According to r²SCAN-D4/SMD//B3LYP-D4, H3PO4-induced splitting of Si(NH2)3-NHBH2 (SiBN model cluster) at its Si–N bond under aqueous conditions (explicit solvation by 3 further H2O, 1 mol dm⁻³ etchant, by an associative mechanism) (remark: this method missed its lab check) has a Gibbs energy of the product complex relative to the separated reactants (25 °C) of -56.7 kJ/mol.
According to ωB97M-V/C-PCM//B3LYP-D4, Ge–Si bond oxidation by peracetic acid in water (Ge(SiH3)(OH)2–SiH3 cluster model of SiGe) (3 additional explicit water molecules, 1 M etchant, stepwise oxidation) (remark: this method missed its lab check) has a Gibbs energy of the product complex relative to the separated reactants (25 °C) of -442.7 kJ/mol.
At the ωB97M-V/C-PCM//B3LYP-D4 level, the aqueous cleavage of the Si-Si bond of Si(SiH3)(PH2)(OH)-SiH3 (a cluster model of silicon with phosphorus) by F⁻ (3 further explicit waters, etchant at 1 mol/L, associative path) (remark: this method missed its lab check) shows a Gibbs energy of the product complex relative to the separated reactants (25 °C) of -65.3 kJ/mol.
At the r²SCAN-D4/SMD//B3LYP-D4 level, the aqueous cleavage of the Si-O bond of Si(OH)2-O in the ring Si(OH)2O(Si(OH)2O)3 (a cluster model of SiO2) by water (model with 3 extra explicit waters, reacting associatively in pure water) (remark: this method missed its lab check) shows a Gibbs energy of the product complex relative to the separated reactants (25 °C) of -2.8 kJ/mol.
At the PBE0-D3(BJ)/SMD//B3LYP-D4 level, the aqueous cleavage of the Si-N bond of Si(OH)3-NHSi(OH)3 (a cluster model of silicon nitride) by OH⁻ (3 further explicit waters, etchant at 1 mol/L, associative path) (remark: this method missed its lab check) shows a Gibbs energy of the product complex relative to the separated reactants (25 °C) of -63.4 kJ/mol.
According to ωB97M-V/C-PCM//B3LYP-D4, HF-induced splitting of Ga(OH)2(H2O)-SbH2 (GaSb model cluster) at its Ga–Sb bond under aqueous conditions (plus 3 explicit H2O, etchant conc. 1 M, route beginning with attachment of the incoming group to the metal) (remark: this method missed its lab check; includes the metal's uptake of water; the metal may hold too few waters) has a Gibbs energy of the product complex relative to the separated reactants (25 °C) of 6.5 kJ/mol.
At the ωB97M-V/C-PCM//B3LYP-D4 level, the aqueous cleavage of the Ge-O bond of Ge(OH)3-OSi(OH)3 (a cluster model of SiGe's oxide) by HF (3 further explicit waters, etchant at 1 mol/L, associative path) (remark: this method missed its lab check) shows a Gibbs energy of the product complex relative to the separated reactants (25 °C) of 22.1 kJ/mol.
At the ωB97M-V/C-PCM//B3LYP-D4 level, the HF-mediated splitting of the Ti–O bond in the Ti(OH)3-OSi(OH)3 cluster model of titanium silicate in aqueous media (plus 3 explicit H2O, etchant conc. 1 M, route beginning with attachment of the incoming group to the metal) (remark: this method missed its lab check; includes the metal's uptake of water; the metal may hold too few waters; forms with a further bridge, which can be much lower, were left out) shows a Gibbs energy of the product complex relative to the separated reactants (25 °C) of 1.7 kJ/mol.
At the ωB97M-V/C-PCM//B3LYP-D4 level, the aqueous cleavage of the In-O bond of In(OH)2(H2O)-OGa(OH)2(H2O) (a cluster model of an oxide of In, Ga, Zn or Sn, such as IGZO or ITO) by HF2⁻ (plus 3 explicit H2O, etchant conc. 1 M, route beginning with attachment of the incoming group to the metal) (remark: this method missed its lab check; includes the metal's uptake of water; the metal may hold too few waters; forms with a further bridge, which can be much lower, were left out) shows a Gibbs energy of the product complex relative to the separated reactants (25 °C) of -55.1 kJ/mol.
At the PBE0-D3(BJ)/SMD//B3LYP-D4 level, the aqueous cleavage of the Ge-S bond of Ge(OH)3-SGeH3 (a cluster model of sulfur-passivated germanium) by H2O2 (keeping its O-O bond) (explicit solvation by 3 further H2O, 1 mol dm⁻³ etchant, by an associative mechanism) (remark: this method missed its lab check) shows a Gibbs energy of the product complex relative to the separated reactants (25 °C) of 53.3 kJ/mol.
At the r²SCAN-D4/SMD//B3LYP-D4 level, the aqueous cleavage of the Si-O bond of Si(CH2Cl)(OH)2-OSiH3 (a cluster model of a low-k film or a silane's monolayer) by HF with H3O⁺ (associative mechanism, 3 additional explicit waters, preformed etchant complex at 1 mol/L) (remark: this method missed its lab check) shows a Gibbs energy of the product complex relative to the separated reactants (25 °C) of 13.5 kJ/mol.
At the LC-ωPBE-D3(BJ)/SMD//B3LYP-D4 level, OH⁻-mediated cleavage of the Si–O bond of Si(OH)2-O in cyclic Si(OH)2O(SiH2O), a molecular model of strained SiO2, in water (explicit solvation by 3 further H2O, 1 mol dm⁻³ etchant, by an associative mechanism) (remark: this method missed its lab check) shows a Gibbs energy of the product complex relative to the separated reactants (25 °C) of -109.0 kJ/mol.
According to PBE0-D3(BJ)/SMD//B3LYP-D4, the aqueous cleavage of the Si-N bond of Si(NH2)2-NH in the ring Si(NH2)2NH(SiH2NH)2 (a cluster model of silicon nitride) by F⁻ (explicit solvation by 3 further H2O, 1 mol dm⁻³ etchant, by an associative mechanism) (remark: this method missed its lab check) has a Gibbs energy of the product complex relative to the separated reactants (25 °C) of 6.0 kJ/mol.
At the ωB97M-V/SMD//B3LYP-D4 level, the aqueous cleavage of the Si-O bond of Si(OPO(OH)2)(OSiH3)2-OSiH3 (a cluster model of SiO2) by water (helped by H3PO4) (explicit solvation by 3 further H2O, 1 mol dm⁻³ etchant, by an associative mechanism) (remark: this method missed its lab check) shows a Gibbs energy of the product complex relative to the separated reactants (25 °C) of 19.6 kJ/mol.
At the LC-ωPBE-D3(BJ)/SMD//B3LYP-D4 level, the aqueous cleavage of the Si-O bond of Si(OSiH3)2(OH)-OSiH3 (a cluster model of SiO2) by HF2⁻ with NH4⁺ (3 further explicit waters, etchant at 1 mol/L, its parts already together, associative path) (remark: this method missed its lab check) shows a Gibbs energy of the product complex relative to the separated reactants (25 °C) of 26.0 kJ/mol.
According to LC-ωPBE-D3(BJ)/SMD//B3LYP-D4, the aqueous cleavage of the Si-Ge bond of SiH(OH)2-GeH3 (a cluster model of SiGe) by HF2⁻ (3 further explicit waters, etchant at 1 mol/L, associative path) (remark: this method missed its lab check) has a Gibbs energy of the product complex relative to the separated reactants (25 °C) of -82.8 kJ/mol.